Calculated properties

PBEsol run on orthorhombic Rh2TaW3 in Cmmm finished: B_0 = 297 GPa
PBEsol run on tetragonal GeLi2MoN4 in I-4 finished: B_0 = 87 GPa
LDA run on tetragonal Al2AsCuSe2 in I-4m2 finished: B_0 = 78 GPa
MACE-MPA-0 (machine-learned potential) run on Ba3CuAg2O6 in C2/m finished: B_0 = 81 GPa
PET-OMAD-S (machine-learned potential) run on trigonal LiO2RbZn in P3m1 finished: B_0 = 72 GPa
PET-MAD-S 1.6 (machine-learned potential) run on monoclinic Ge4Pd3Pt in Pm finished: B_0 = 123 GPa
PBEsol run on ScInS2 in R3m finished: B_0 = 52 GPa
HSE06 run on cubic Cu3Ru in Pm-3m finished: B_0 = 175 GPa
r2SCAN run on cubic FeMn3 in Pm-3m finished: B_0 = 311 GPa
PBEsol run on hexagonal CaCu2Ga3 in P6/mmm finished: B_0 = 86 GPa
PBEsol run on orthorhombic As2GeKRb in Ima2 finished: B_0 = 21 GPa
PBEsol run on trigonal Ru3Sc2Sn in P-3m1 finished: B_0 = 177 GPa
PET-OMat-S (machine-learned potential) run on Ta4W5 in P-3m1 finished: B_0 = 243 GPa
GFN1-xTB (tight binding) run on tetragonal Cu7Rh in P4/mmm finished: B_0 = 85 GPa
rev-vdW-DF2 run on monoclinic Ge2SSe3Sn2 in Pm finished: B_0 = 29 GPa
PBEsol run on monoclinic SSi2Te3 in C2 finished: B_0 = 18 GPa
vdW-DF-cx run on hexagonal AsCsZn in P63/mmc finished: B_0 = 34 GPa
PET-OMAD-S (machine-learned potential) run on CaMg7 in P-6m2 finished: B_0 = 31 GPa
PBEsol run on hexagonal HfNScSn in P-6m2 finished: B_0 = 139 GPa
r2SCAN run on tetragonal GeSY in P4/nmm finished: B_0 = 87 GPa
PBEsol run on rhombohedral Al3CoTa2 in R-3m finished: B_0 = 184 GPa
PBEsol run on MgHf2C in P63/mmc finished: B_0 = 103 GPa
PBEsol run on ScTiP in P4/nmm finished: B_0 = 130 GPa
PBEsol run on tetragonal As2HfSn2Zr in P4mm finished: B_0 = 106 GPa
PET-OMat-S (machine-learned potential) run on hexagonal GeN2PV4 in P-6m2 finished: B_0 = 188 GPa
r2SCAN run on rhombohedral HgInSbSe in R3m finished: B_0 = 43 GPa
PET-MAD-S 1.6 (machine-learned potential) run on rhombohedral GeSSeSn in R-3m finished: B_0 = 56 GPa
PBEsol run on tetragonal BeBr4Li2 in I-42m finished: B_0 = 14 GPa
MACE-MPA-0 (machine-learned potential) run on tetragonal Ba2NbO4 in I4/mmm finished: B_0 = 80 GPa
PBEsol run on trigonal Cd6S3Se2Te in P3m1 finished: B_0 = 53 GPa
PBEsol run on In2Al4P5Sb in P3m1 finished: B_0 = 72 GPa
PBEsol run on orthorhombic BaSi4Sr in C2221 finished: B_0 = 60 GPa